Computed values

[DFT-HSE06] wurtzite gallium mononitride, pair made of an iron-on-gallium substitution and an indium-on-gallium substitution: (+1/0) donor level above the valence band = 0.05 eV, donor ionization energy (+1/0) = 3.15 eV, acceptor ionization energy (0/−1) = 2.75 eV, (0/−1) acceptor level below the conduction band = 0.44 eV